DFT results

crystal; case; functional; remark; result
TiO2 (anatase, 16 f.u.) with 4 of the Ti sites occupied by Al and 2 of the O sites vacant; lowest-energy config. found, stress = 0, SG P-1; DD-PBE0 on r2SCAN+rVV10 geometries; "not checked against measurements; a lower form of the anatase cell exists"; calculated band gap 4.82 eV
boron-doped bulk AlN in the graphite-like hexagonal phase (sheets held planar, 8.33% doping on a cation basis, dopants filling neighboring sheets one by one); σ = 0, Al44B4N48 supercell; HSE06 on r2SCAN+rVV10 geometries; this method missed its lab check; calculated band gap (counting any defect levels) 4.20 eV
Ca-Ge co-doped wurtzite GaN with 8.33% Ca and 8.33% Ge on the cation sites; fully relaxed, one Ga40Ca4Ge4N48 SQS, lowest unconstrained polarization switching pathway found for 48 f.u.; HSE06 on r2SCAN+rVV10 geometries; -; calculated band gap (at the transition state) 2.70 eV
Be-doped rock-salt MgO (1 Be replacing Mg in 16 formula units); pseudomorphic (001) layer on VN, Cm symmetry; DD-PBE0 on r2SCAN+rVV10 geometries; not checked against measurements; calculated band gap 8.22 eV
180° DW on (11-20) in wurtzite-type CuBr; armchair-type inversion domain boundary (IDB); r2SCAN+rVV10; "not checked against measurements; small changes of the gap are unreliable"; "calculated band gap (of a single domain, on the supercell's k-mesh) 0.92 eV; calculated band gap (with the walls, on the supercell's k-mesh) 0.91 eV; valence band edge relative to a single domain's -0.07 eV; conduction band edge relative to a single domain's -0.08 eV"
2D NbOBr2 (monolayer, NbOI2 prototype); subjected to +4% biaxial strain, after structural optimization of a polar input geometry; DFT (PBEsol); not checked against measurements; calculated band gap 1.01 eV
Al-substituted polar orthorhombic ZrO2 with Al on 6.25% of cation sites and 1.56% of the O sites vacant to compensate it; (001) film, +1% biaxial strain, Zr30Al2O63 SQS cell, homogeneous polarization switching with polar and spacer layers interchanged; HSE06 on r2SCAN+rVV10 geometries; -; calculated band gap (at the transition state) 5.11 eV
Pca2₁ Hf0.5Zr0.5O2 with 6.25% Ce on the cation sites; (111) film, -3% biaxial strain, Hf15Zr15Ce2O64 SQS cell, homogeneous polarization switching via Pbcm with O crossing the cation planes; HSE06 on r2SCAN+rVV10 geometries; -; calculated band gap (at the transition state) 3.99 eV
Ni-doped monoclinic HfO2 (P21/c) with Ni on 9.38% of cation sites and charge-compensating vacancies on 4.69% of O sites; σ = 0, single SQS configuration, Hf29Ni3O61; hybrid DFT (HSE06); "not checked against measurements; an electronic state is unsure"; calculated band gap (counting any defect levels) 4.34 eV
bilayer of α-In2Se3-type Ga2Se3 (fourfold side down) in AbBcA BcCaB stacking; sites labeled bottom to top, uppercase for anions and lowercase for cations; rev-vdW-DF2 with spin-orbit coupling; "not checked against measurements; rough, as the gap is nearly or fully closed"; calculated band gap 0.05 eV
perovskite BaTiO3; (001) film clamped to the lattice of SrVO3, space group P4mm; HSE06 on r2SCAN+rVV10 geometries; not checked against measurements; calculated band gap 3.48 eV
cubic zinc-blende Al0.75Sc0.25N with 2.08% of the cations substituted by Ca and 2.08% by Zr; σ = 0, single SQS configuration, Al34Sc12ZrCaN48; HSE06 on r2SCAN+rVV10 geometries; this method missed its lab check; calculated band gap (counting any defect levels) 3.45 eV
non-polar orthorhombic (Pbcn) HfO2 with Mn on 3.12% of the cation sites and compensating vacancies on 1.56% of the O sites; stress-free, one quasi-random Hf31MnO63 cell; HSE06 on r2SCAN+rVV10 geometries; not checked against measurements; calculated band gap (counting any defect levels) 3.16 eV
Pca2₁ HfO2 with 6.25% Ce on the cation sites; -2% biaxial strain relative to the polar phase's (111) plane, lowest-energy orientation for this phase, one Hf30Ce2O64 SQS cell; HSE06 on r2SCAN+rVV10 geometries; not checked against measurements; calculated band gap (counting any defect levels) 4.11 eV
scandium-doped GaN, hexagonal BN-like polymorph with planarity enforced, 8.33% cation-site doping; lattice-matched in plane to wurtzite (0001), biaxially strained by +2%, one SQS supercell (Ga44Sc4N48); HSE06 on r2SCAN+rVV10 geometries; this method missed its lab check; calculated band gap (counting any defect levels) 2.97 eV
Ga-Lu co-doped wurtzite AlN with 12.5% Ga and 12.5% Lu on the cation sites; σ = 0, single SQS configuration, Al36Ga6Lu6N48; DFT (LDA); the same calculation in HSE06 missed its lab check; calculated band gap (counting any defect levels) 3.51 eV
layered hexagonal (held flat) AlN with Y on 16.7% of the cation sites; clamped to the wurtzite phase's (0001) plane at +2% biaxial strain, one quasi-random Al40Y8N48 cell; r2SCAN+rVV10; the same calculation in HSE06 missed its lab check; calculated band gap (counting any defect levels) 2.47 eV
Al0.67Sc0.33N (wurtzite), In content 8.33% of cation sites; σ = 0, single SQS configuration, Al28Sc16In4N48; HSE06 on r2SCAN+rVV10 geometries; this method missed its lab check; calculated band gap (counting any defect levels) 4.31 eV
a 4-layer stack of MoSe2 in AbA BcB AbA BcB stacking; sites lettered from the bottom, anions in capitals; rev-vdW-DF2 with spin-orbit coupling; not checked against measurements; calculated band gap 0.92 eV
monoclinic P21/c HfO2 doped with 50% Zr on the cation sites; σ = 0, single SQS configuration, Hf16Zr16O64; hybrid DFT (HSE06); -; calculated band gap (counting any defect levels) 5.43 eV
wurtzite Al0.75Sc0.25N with B on 8.33% of the cation sites; (0001) film at -2% biaxial strain, one quasi-random Al32Sc12B4N48 cell; HSE06 on r2SCAN+rVV10 geometries; this method missed its lab check; calculated band gap (counting any defect levels) 3.56 eV
Ba-doped monoclinic HfO2 (P21/c) with Ba on 3.12% of cation sites and charge-compensating vacancies on 1.56% of O sites; +2% biaxial strain relative to the polar phase's (111) plane, lowest-energy orientation for this phase, one Hf31BaO63 SQS cell; HSE06 on r2SCAN+rVV10 geometries; not checked against measurements; calculated band gap (counting any defect levels) 5.59 eV
Sr5Ti4O13 member of the Ruddlesden-Popper homologous series; (001) film at +3% biaxial strain, space group Cmc21; HSE06 on r2SCAN+rVV10 geometries; not checked against measurements; calculated band gap 3.79 eV
P42/nmc-phase ZrO2 whose cation sites are 3.12% Ba and whose O sites are 1.56% vacant, the vacancies compensating the dopant; +1% biaxial strain relative to the polar phase's (001) plane, lowest-energy orientation for this phase, one Zr31BaO63 SQS cell; HSE06 on r2SCAN+rVV10 geometries; "not checked against measurements; the tetragonal cell is distorted, and is tetragonal only on average"; calculated band gap (counting any defect levels) 5.56 eV
rutile TiO2 with 1 Al for Ti and 1 interstitial H in 8 formula units; lowest arrangement found, (001) film at -2% biaxial strain, space group P1; HSE06 on r2SCAN+rVV10 geometries; not checked against measurements; calculated band gap 3.76 eV
zinc blende GaN with Ca on 4.17% of the cation sites and Hf on 4.17% of the cation sites; stress-free, one quasi-random Ga44Ca2Hf2N48 cell; HSE06 on r2SCAN+rVV10 geometries; this method missed its lab check; calculated band gap (counting any defect levels) 2.54 eV
perovskite BaZrO3; (111) film at -2% biaxial strain, space group P-1; r2SCAN+rVV10; "not checked against measurements; its symmetry isn't settled"; calculated band gap 3.74 eV
rutile-structured TiO2 with 1 magnesium substituted for titanium and 1 missing oxygen atom per 8 formula units; coherent (110) epitaxy on IrO2, most stable of the configurations tested, Cm; DFT (PBEsol); "not checked against measurements; for one orientation of the dopants; its symmetry isn't settled"; calculated band gap 2.24 eV
anatase-phase TiO2 in which zirconium replaces 4 of the titanium atoms in 8 formula units; space group P21, single quasi-random configuration, relaxed stress-free cell; DFT (LDA); not checked against measurements; calculated band gap 2.29 eV
brookite TiO2 with 4 Sc for Ti and 2 O vacancies in 8 formula units; space group P1, fully optimized lattice, most stable atomic arrangement found; HSE06 on r2SCAN+rVV10 geometries; "not checked against measurements; the brookite cell is probably only metastable; the brookite cell is partly reconstructed; the brookite cell's phonons weren't tested"; calculated band gap 4.92 eV
Al0.75Sc0.25N (wurtzite), Ga content 16.7% of cation sites; biaxially strained (0%) (0001) film, single Al28Sc12Ga8N48 SQS, coherent polarization reversal through the layered hexagonal phase; HSE06 on r2SCAN+rVV10 geometries; -; calculated band gap (at the transition state) 3.02 eV
rock salt ZnO with uncompensated vacancies on 4.17% of the O sites; σ = 0, Zn48O46 supercell; HSE06 on r2SCAN+rVV10 geometries; this method missed its lab check; calculated band gap (counting any defect levels) 1.20 eV